Calculated properties

GeSe2 glass, one triplet O2 molecule, at one cell's bottleneck, in a ring of 10 Ge and 10 Se atoms, centred 2.5 Å from the nearest atom of the undisturbed glass, closest contact O to Se 2.89 Å by rev-vdW-DF2 on r²SCAN+rVV10 geometries (remark: not checked against measurements; a learned potential made the glass; the search can miss sites where the gas takes an electron or reacts; the top is approximate, as no saddle converged) → permeation barrier (highest point on the lowest-barrier path through the glass, relative to the free gas) 0.20 eV, overall diffusion barrier along the optimal minimum-energy path (MEP) through the glass, referenced to the lowest-energy site 0.43 eV
Ga2O3 glass, one N2 molecule, at one cell's bottleneck, centred 1.81 Å from the nearest atom of the undisturbed glass, closest contact N to O 2.26 Å by r²SCAN+rVV10 (remark: not checked against measurements; a learned potential made the glass; bonds of the glass change; for the intact gas, which may also react with the glass; the barrier is only a lower bound for its path) → permeation barrier (highest point on the lowest-barrier path through the glass, relative to the free gas) 3.42 eV, overall diffusion barrier along the optimal minimum-energy path (MEP) through the glass, referenced to the lowest-energy site 2.54 eV, zero-point energy (ZPE) correction to the energy barrier for permeation 0.07 eV
amorphous Y2Si2O7, one Kr atom by rev-vdW-DF2 on r²SCAN+rVV10 geometries (remark: not checked against measurements; a learned potential made the glass; in some cells a lower path may be missing, or counted from a lower form of the glass) → gas permeation barrier, taken as the maximum insertion energy along the easiest path through the glass with respect to the free gas (median of 5 supercells) 4.52 eV, median diffusion activation energy E_D (5 cells, maximum along the most favourable pathway through the glass, measured from the most stable site) 3.51 eV
hydrogenated amorphous silicon (a-Si:H) containing 10% hydrogen (H12Si108 supercell), one Kr atom, at one cell's bottleneck, in a ring of 16 Si atoms, centred 1.36 Å from the nearest atom of the undisturbed glass, closest contact Kr to H 2.31 Å by r²SCAN on r²SCAN+rVV10 geometries (remark: not checked against measurements; a learned potential made the glass) → permeation barrier (highest point on the lowest-barrier path through the glass, relative to the free gas) 2.76 eV, overall diffusion barrier along the optimal minimum-energy path (MEP) through the glass, referenced to the lowest-energy site 2.17 eV
ZrSiO4 glass, one Kr atom, at one cell's bottleneck, in a ring of 1 Zr, 6 Si and 7 O atoms, centred 1.67 Å from the nearest atom of the undisturbed glass, closest contact Kr to O 2.67 Å by r²SCAN on r²SCAN+rVV10 geometries (remark: not checked against measurements; a learned potential made the glass) → permeation barrier (highest point on the lowest-barrier path through the glass, relative to the free gas) 3.44 eV, overall diffusion barrier along the optimal minimum-energy path (MEP) through the glass, referenced to the lowest-energy site 3.11 eV
MgAl2O4 glass, one He atom, at one cell's bottleneck, in a ring of 3 Al, 1 Mg and 4 O atoms, centred 1.79 Å from the nearest atom of the undisturbed glass, closest contact He to Al 1.87 Å by r²SCAN+rVV10 (remark: not checked against measurements; a learned potential made the glass) → permeation barrier (highest point on the lowest-barrier path through the glass, relative to the free gas) 1.71 eV, overall diffusion barrier along the optimal minimum-energy path (MEP) through the glass, referenced to the lowest-energy site 1.67 eV, zero-point energy (ZPE) correction to the energy barrier for permeation 0.09 eV
amorphous La2Si2O7, one He atom by r²SCAN+rVV10 (remark: not checked against measurements; a learned potential made the glass) → gas permeation barrier, taken as the maximum insertion energy along the easiest path through the glass with respect to the free gas (median of 5 supercells) 0.91 eV, median ZPE-corrected permeation barrier over 5 cells, from the free gas to the highest point of the easiest path through the amorphous network 0.97 eV, median diffusion activation energy E_D (5 cells, maximum along the most favourable pathway through the glass, measured from the most stable site) 0.92 eV, median ZPE-corrected diffusion barrier over 5 cells, from the most stable site to the highest point of the easiest path through the amorphous network 0.95 eV
InGaZnO4 glass, one N2 molecule by rev-vdW-DF2 on r²SCAN+rVV10 geometries (remark: not checked against measurements; a learned potential made the glass; in some cells the gas reacts beyond the saddle, or the gas is partly an ion, which semilocal DFT favours, or a lower path may be missing, or what the saddle joins is unconfirmed, or the barrier is only a lower bound for its path, or one of the path's saddles is unconfirmed, so the barrier may be too low) → gas permeation barrier, taken as the maximum insertion energy along the easiest path through the glass with respect to the free gas (median of 5 supercells) 3.81 eV, median diffusion activation energy E_D (5 cells, maximum along the most favourable pathway through the glass, measured from the most stable site) 2.56 eV
amorphous TiSi2O6, one Cl2 molecule by r²SCAN+rVV10 (remark: not checked against measurements; a learned potential made the glass; for the intact gas, which may also react with the glass; in some cells counted from a lower form of the glass, or a lower path may be missing) → gas permeation barrier, taken as the maximum insertion energy along the easiest path through the glass with respect to the free gas (median of 5 supercells) 1.77 eV, median ZPE-corrected permeation barrier over 5 cells, from the free gas to the highest point of the easiest path through the amorphous network 1.82 eV, median diffusion activation energy E_D (5 cells, maximum along the most favourable pathway through the glass, measured from the most stable site) 2.34 eV, median ZPE-corrected diffusion barrier over 5 cells, from the most stable site to the highest point of the easiest path through the amorphous network 2.36 eV
HfAl2O5 glass, one Kr atom by rev-vdW-DF2 on r²SCAN+rVV10 geometries (remark: not checked against measurements; a learned potential made the glass; in some cells one of the path's saddles is unconfirmed, so the barrier may be too low, or a lower path may be missing) → gas permeation barrier, taken as the maximum insertion energy along the easiest path through the glass with respect to the free gas (median of 5 supercells) 6.51 eV